- MnBi2Se2Te2 in R3m, rhombohedral, +1% equibiaxial strain in (0001): MACE-MPA-0+D3(BJ) (machine-learned potential) volume 28.4 Å³/atom
- SnSTe in P-6m2, hexagonal: DFT (LDA) volume 24.3 Å³/atom